Simulation summary

With rev-vdW-DF2, we obtain for the reaction (CH3)3CNH2* + O* → CH3C(CH2)(CH3)NH2* + OH* on Ru(0001) precovered with 9.8 O per nm² (periodic surface cell of 1.02 square nanometres) a C-H distance in the transition state (breaking bond) of 1.36 Å, a H-O distance in the transition state (forming bond) of 1.27 Å, a magnitude of the transition state's imaginary frequency (rigid slab) of 1462 cm-1, a net Bader charge on the adsorbate in the transition state of -0.48 e and a zero-point correction to the forward barrier of -0.17 eV.

Calculations on the reaction Ni(dmap)2* → Ni(CH3N(CH3)CH2C(CH3)O)(dmap)* + H* on Al/Ni-terminated NiAl(110) precovered with 11.0 H per nm² (1.64 nm² cell, dmap: 1-dimethylamino-2-propoxide) with rev-vdW-DF2 (remark: the saddle has no imaginary mode on a rigid slab) yield a C-H distance in the transition state (breaking bond) of 2.23 Å, a net Bader charge on the adsorbate in the transition state of -1.20 e and a zero-point correction to the forward barrier of -0.14 eV.

Calculations on the CH3CH2CH2CH* → CH3CH2CH2C* + H* step on the (001) face of Al/Cu-terminated η2-CuAl, indexed with b < c < a with rev-vdW-DF2 yield a C-H distance in the transition state (breaking bond) of 1.81 Å, a magnitude of the transition state's imaginary frequency (rigid slab) of 795 cm-1, a net Bader charge on the adsorbate in the transition state of -1.53 e and a zero-point correction to the forward barrier of -0.15 eV.

With rev-vdW-DF2, we obtain for CH3CH2CH2* → CH3CHCH2* + H* over the clean Al-terminated D023-ZrAl3(110) surface a C-H distance in the transition state (breaking bond) of 1.65 Å, a magnitude of the transition state's imaginary frequency (rigid slab) of 731 cm-1, a net Bader charge on the adsorbate in the transition state of -0.83 e and a zero-point correction to the forward barrier of -0.17 eV.

With rev-vdW-DF2, we obtain for CH3CNHCH2(ads) → CH3CNHCH(ads) + H(ads) on CoSi2(110) with mixed Co/Si termination a C-H distance in the transition state (breaking bond) of 1.66 Å, a magnitude of the transition state's imaginary frequency (rigid slab) of 694 cm-1, a net Bader charge on the adsorbate in the transition state of -1.27 e and a zero-point correction to the forward barrier of -0.18 eV.

Calculations on the elementary step CH3CH2I* → CH3CHI* + H* on the Rh(111) surface precovered by 2.5 Me-amd nm⁻² (1.57 nm² cell, Me-amd: N,N'-dimethylacetamidinate) with rev-vdW-DF2 (remark: the barrier may be too high, as the path starts above the reactants' lowest state) yield a C-H distance in the transition state (breaking bond) of 1.37 Å, a magnitude of the transition state's imaginary frequency (rigid slab) of 586 cm-1, a net Bader charge on the adsorbate in the transition state of 0.13 e and a zero-point correction to the forward barrier of -0.13 eV.

With rev-vdW-DF2, we obtain for the reaction CH2* + O* → CH* + OH* on the Ir(100) surface a C-H distance in the transition state (breaking bond) of 1.33 Å, a H-O distance in the transition state (forming bond) of 1.27 Å, a magnitude of the transition state's imaginary frequency (rigid slab) of 1435 cm-1, a net Bader charge on the adsorbate in the transition state of -0.82 e and a zero-point correction to the forward barrier of -0.14 eV.

With rev-vdW-DF2, we obtain for the reaction CH2C(O)CHC(CH2)O* + O* → CH2C(O)CHC(CH)O* + OH* on Pt(111) a C-H distance in the transition state (breaking bond) of 1.49 Å, a H-O distance in the transition state (forming bond) of 1.15 Å, a magnitude of the transition state's imaginary frequency (rigid slab) of 1078 cm-1, a net Bader charge on the adsorbate in the transition state of -1.02 e and a zero-point correction to the forward barrier of -0.18 eV.

With rev-vdW-DF2, we obtain for the surface reaction CH2CHCH2_ads → CH2CHCH_ads + H_ads on NiSi(010) terminated by both Ni and Si atoms (axis convention b < a < c) a C-H distance in the transition state (breaking bond) of 1.73 Å, a magnitude of the transition state's imaginary frequency (rigid slab) of 901 cm-1, a net Bader charge on the adsorbate in the transition state of -1.95 e and a zero-point correction to the forward barrier of -0.12 eV.